Task: estimate the a collision-limit estimate on r2SCAN-D4//PBE0-D3(BJ) result for the gas-phase reaction GeH3(OMe) → GeH2(OMe) + H (remark: not checked against measurements).
Answer: upper bound on log10(k∞/s⁻¹) at 200 °C -19.7, upper bound on log10(k∞/s⁻¹) at 300 °C -13.3 and upper bound on log10(k∞/s⁻¹) at 400 °C -8.7

Task: estimate the RPBE//rev-vdW-DF2 result for CH2C(N)N on Ni/Si-terminated NiSi(111) (remark: the same calculation in rev-vdW-DF2 missed its lab check).
Answer: ΔEf (vs. CH4(g), NH3(g), H2(g)) 3.68 eV

Task: estimate the RPBE on rescaled rev-vdW-DF2 geometries result for substitutional O at a site 0.7 Å below the Ru(10-10) surface (O shifts off the site during geometry optimization) (remark: the same calculation in rev-vdW-DF2 missed its lab check on pure metals; metastable, as the impurity lies lower away from the site).
Answer: incorporation energy of O in place of Ru (vs. gaseous H2O less H2 for O, crystalline Ru for the removed atom) 1.47 eV and energy of segregation from the corresponding site 4.6 Å deep to this site (negative if favorable) -2.54 eV

Task: estimate the r2SCAN result for Sb_Li in ferroelectric TaLiO3 in No. 161.
Answer: Bader charge of the Sb atom in charge state +4 3.08 e and Bader charge of the Sb atom in charge state +2 2.06 e